{"formula": "BaSnH", "sg": "Cmcm, no. 63", "xc": "r²SCAN", "ρ [g/cc]": 5.18, "decomposition energy ΔE_d (compound minus competing phases) [meV per atom]": 40, "atomisation energy per atom [eV/atom]": 3.17, "D(E_F) [per eV per atom]": 0.30}
{"formula": "NaCaNi2N2", "sg": "P-4m2, no. 115", "xc": "r²SCAN", "lowest principal resistivity ρ_min at 300 K (phonon scattering only) [uOhm cm]": 2.30, "resistivity anisotropy ρ_max/ρ_min": 131.76, "phonon-limited resistivity at 77 K from the Ziman formula (r2SCAN) [uOhm cm]": 0.26, "r2SCAN relative temperature coefficient of the electron-phonon resistivity, d(ln ρ)/dT, at 300 K [% per K]": 0.48, "Drude momentum relaxation time at T = 300 K calculated with r²SCAN [fs]": 68.1, "unscreened plasma frequency ω_p from the r²SCAN functional [eV]": 4.57}
{"formula": "GeSe", "sg": "Cmcm, no. 63", "case": "gap: own, wavelength: 589, thickness: 500", "xc": "PBE with spin-orbit coupling, by independent particles and with the shift to r²SCAN+rVV10's gap, where absorption reaches 1 per μm", "remark": "by direct transitions alone, 0.40 eV above the indirect gap", "E(α = 1 μm⁻¹) with SOC [eV]": 0.89}
{"formula": "AuOCl", "sg": "P21/c, no. 14", "xc": "HSE", "calculated band gap E_g [eV]": 1.7}
{"formula": "CaTiF6", "sg": "R-3, no. 148", "xc": "r²SCAN", "calculated E_g (direct) [eV]": 5.50}
{"formula": "InAlSiO4", "sg": "R3c, no. 161", "xc": "r²SCAN", "average volume per atom [Å3/atom]": 17}
{"formula": "LaNi4Be", "sg": "P-6m2", "xc": "GGA-PBEsol", "E_form [eV/atom]": -0.3}
{"formula": "Li4CuCl5", "sg": "R3m, no. 160", "xc": "r²SCAN+rVV10", "net magnetic moment μ [μB/atom]": 0.0}